First-principles data

We ran HSE06 on r²SCAN geometries on an O atom (bonded to 1 Ga and 3 Zn; 3.86 Å from the defect) at interstitial H (charge -1; as H on metal; nearest metals Zn at 1.8 Å, In at 1.9 Å, Zn at 2.7 Å, Ga at 2.7 Å and In at 2.8 Å) in low-density amorphous InGaZnO₄ (5.24 g/cm³) (remark: such values missed their lab check; a learned potential made the glass; usually not the lowest form at this charge; includes a lasting rearrangement of the glass) and found that its oxygen-17 quadrupolar coupling C_Q is -3.11 MHz.
When the reaction O-H* + (O)2SiHCl* → (O)3SiH* + HCl (later ligand exchange; following O-H* + SiHCl3 → O-SiHCl2* + HCl and then O-H* + O-SiHCl2* → (O)2SiHCl* + HCl; the grafted Si is bonded to two O of the surface) on amorphous SiO₂ with 4.1 OH groups per square nanometer (1.45 nm² cell) is calculated with r²SCAN+rVV10 (remark: may be largely strain; one patch of a glass that a learned potential made), the length of the newly formed Si-O bond in the product is 1.66 Å.
When a free-standing (211) slab of antipolar orthorhombic (Pbca) HfO₂ with 5 cation layers (indexed on a 10.0 × 5.2 × 5.0 Å cell, at -3% biaxial strain, bare) is calculated with r²SCAN+rVV10 (remark: not checked against measurements), the γ_surf (mean of both faces, relative to the equally strained crystal) is 1.5 J/m², the energy above the unstrained bulk P21/c phase is 498.7 meV per cation, the energy of the bulk counterpart under the same strain above the strain-free bulk P21/c phase is 114.3 meV per cation and the absolute value of the vacuum-level discontinuity across the film is 0.00 eV.